Calculated properties

Task: estimate the r²SCAN+U+rVV10 result for ordered TiI₂.₅Br₀.₅ in Amm2.
Answer: electron density of states mass 3.3 m_e, effective density of conduction states at 300 K 1.5e+20 per cm³, distance to the next conduction band of its spin 0.01 eV, hole mass 4.1 m_e, hole density of states mass 4.7 m_e and effective density of valence states at 300 K 2.6e+20 per cm³

Q: What does r²SCAN give for Ca1 Ir1 O6 Pt1 in P3̄1c?
A: The electron density of states mass is 6.4 m_e, the effective density of conduction states at 300 K is 4.1e+20 per cm³, the distance to the next conduction band of its spin is 0.16 eV, the hole mass is 3.3 m_e, the hole density of states mass is 6.7 m_e and the effective density of valence states at 300 K is 4.3e+20 per cm³.

Q: What does r²SCAN+U give for Cr1 Nb2 O6 in C2/c?
A: The electron density of states mass is 3.7 m_e, the effective density of conduction states at 300 K is 1.8e+20 per cm³, the distance to the next conduction band of its spin is 0.01 eV, the hole mass is 43 m_e, the hole density of states mass is 23 m_e and the effective density of valence states at 300 K is 2.8e+21 per cm³.

Task: estimate the r²SCAN+rVV10 result for thallium(I) trithiocarbonate in C2/c.
Answer: electron density of states mass 1.9 m_e, effective density of conduction states at 300 K 6.8e+19 per cm³, distance to the next conduction band 0.35 eV, hole mass 1.4 m_e, hole density of states mass 4.0 m_e and effective density of valence states at 300 K 2e+20 per cm³

Q: What does r²SCAN+rVV10 give for C₂H₃ClCuN in Pnma?
A: The electron density of states mass is 3.0 m_e, the effective density of conduction states at 300 K is 1.3e+20 per cm³, the distance to the next conduction band is 0.00 eV, the hole mass is 6.0 m_e, the hole density of states mass is 12 m_e and the effective density of valence states at 300 K is 1.1e+21 per cm³.

Task: estimate the r²SCAN+rVV10 result for Al2 Mn1 Te4 in P4̄2m.
Answer: electron density of states mass 0.66 m_e, effective density of conduction states at 300 K 1.4e+19 per cm³, distance to the next conduction band of its spin 0.17 eV, hole mass 0.64 m_e, hole density of states mass 1.9 m_e and effective density of valence states at 300 K 6.4e+19 per cm³

Task: estimate the r²SCAN result for TlNbV2O8 in Pnma.
Answer: electron density of states mass 5.3 m_e, effective density of conduction states at 300 K 3e+20 per cm³, distance to the next conduction band 0.00 eV, hole mass 13 m_e, hole density of states mass 15 m_e and effective density of valence states at 300 K 1.5e+21 per cm³

Q: What does r²SCAN give for Ac1 Na3 O6 Tl2 in C2/m?
A: The electron density of states mass is 0.30 m_e, the effective density of conduction states at 300 K is 4.2e+18 per cm³, the distance to the next conduction band is 2.12 eV, the hole mass is 1.7 m_e, the hole density of states mass is 3.4 m_e and the effective density of valence states at 300 K is 1.6e+20 per cm³.

Task: estimate the r²SCAN result for Mg1 Np1 O6 Y1 in P3̄1c.
Answer: electron density of states mass 45 m_e, effective density of conduction states at 300 K 7.5e+21 per cm³, distance to the next conduction band 0.00 eV, hole mass 3.0 m_e, hole density of states mass 3.3 m_e and effective density of valence states at 300 K 1.5e+20 per cm³

Q: What does r²SCAN+rVV10 give for C4H10I3NZr in P-1?
A: The electron density of states mass is 5.9 m_e, the effective density of conduction states at 300 K is 3.6e+20 per cm³, the distance to the next conduction band is 0.10 eV, the hole mass is 2.5 m_e, the hole density of states mass is 3.5 m_e and the effective density of valence states at 300 K is 1.7e+20 per cm³.

Q: What does r²SCAN give for Na2TlInF6 in R3?
A: The electron density of states mass is 0.82 m_e, the effective density of conduction states at 300 K is 1.9e+19 per cm³, the distance to the next conduction band is 2.70 eV, the hole mass is 4.1 m_e, the hole density of states mass is 15 m_e and the effective density of valence states at 300 K is 1.4e+21 per cm³.

Q: What does r²SCAN give for Ba1 O12 Sc2 Se4 in P1̄?
A: The electron density of states mass is 4.1 m_e, the effective density of conduction states at 300 K is 2.1e+20 per cm³, the distance to the next conduction band is 0.09 eV, the hole mass is 2.4 m_e, the hole density of states mass is 2.6 m_e and the effective density of valence states at 300 K is 1e+20 per cm³.

Task: estimate the r²SCAN result for Ba3 In2 O9 W1 in Immm.
Answer: electron density of states mass 3.9 m_e, effective density of conduction states at 300 K 2e+20 per cm³, distance to the next conduction band 0.01 eV, hole mass 1.3 m_e, hole density of states mass 3.3 m_e and effective density of valence states at 300 K 1.5e+20 per cm³

Q: What does r²SCAN give for Ag1 S2 in Cc?
A: The electron density of states mass is 0.65 m_e, the effective density of conduction states at 300 K is 1.3e+19 per cm³, the distance to the next conduction band is 0.29 eV, the hole mass is 1.4 m_e, the hole density of states mass is 2.5 m_e and the effective density of valence states at 300 K is 1e+20 per cm³.

Q: What does r²SCAN give for O6 Rb1 Sb1 Se1 in P312?
A: The electron density of states mass is 0.60 m_e, the effective density of conduction states at 300 K is 1.2e+19 per cm³, the distance to the next conduction band is 2.37 eV, the hole mass is 17 m_e, the hole density of states mass is 29 m_e and the effective density of valence states at 300 K is 3.9e+21 per cm³.

Q: What does r²SCAN+U give for Cl13 Li1 Mo6 in P1̄?
A: The electron density of states mass is 22 m_e, the effective density of conduction states at 300 K is 2.6e+21 per cm³, the distance to the next conduction band is 0.02 eV, the hole mass is 24 m_e, the hole density of states mass is 14 m_e and the effective density of valence states at 300 K is 1.4e+21 per cm³.